formula	symmetry	case	experiment	theory	remark	result
Si	-	point defect Ga_Si	Si (diamond, Fd-3m): defect level above the valence band 72 meV (for Ga, acceptor, substitutional)	HSE	may be too deep; not checked against measurements	(-/0) acceptor level above the valence band 0.20 eV; (-/0) acceptor level below the conduction band 0.94 eV
HfZrO4	P21	C on Zr's site, an ordered alloy	-	r2SCAN with HSE06 band edges + a polaron self-interaction correction	the host's gap may be too narrow; the carriers probably lie mostly on the host's atoms	(0/+) donor level above the valence band 0.99 eV; (0/+) donor level below the conduction band 4.72 eV
α-Ga2O3	R-3c	Nb on Ga's site	-	HSE	less sure for a partly filled d or f shell; the host's gap may be too narrow	(+/2+) double donor level above the valence band 3.76 eV; (+/2+) double donor level below the conduction band 0.88 eV; (0/+) donor level above the valence band 4.61 eV; (0/+) donor level below the conduction band 0.03 eV
wurtzite GaN	P63mc	Ag on Ga's site, in its lowest form at each charge	-	DD-r2SCAN	not checked against measurements	(2-/-) double acceptor level above the valence band 2.16 eV; pressure coefficient of the (-1/-2) transition level relative to the valence band maximum 10 meV/GPa; d(E_C − E_T)/dp, -1/-2 level 27 meV/GPa
BN	F-43m	La on B's site	-	G₀W₀@r2SCAN + r2SCAN relaxation energies	not converged with the cell's size; less sure for a partly filled d or f shell; an unsure finite-size correction; the host's gap may be too narrow; not checked against measurements	(+/2+) double donor level above the valence band 0.73 eV
MgAl2O4 spinel	-	point defect N_O	-	HSE	a charge may not be stable; the host's gap may be too narrow; not checked against measurements	(+/2+) double donor level above the valence band 1.36 eV; (+/2+) double donor level below the conduction band 5.82 eV; (0/+) donor level above the valence band 1.56 eV; (0/+) donor level below the conduction band 5.62 eV
Si2ON2	Cmc21	Cl on O's site	-	G₀W₀@r2SCAN + r2SCAN relaxation energies	the carriers may be the host's own; the host's gap may be too narrow; the carriers probably lie mostly on the host's atoms; not converged with the cell's size; not checked against measurements	(-/+) transition level above the valence band 4.67 eV
alpha-quartz GeO2	-	point defect Zn_Ge	-	r2SCAN with HSE06 band edges + a polaron self-interaction correction	may be too deep; the host's gap may be too narrow; the carriers probably lie mostly on the host's atoms	(2-/-) double acceptor level above the valence band 3.52 eV; (2-/-) double acceptor level below the conduction band 1.96 eV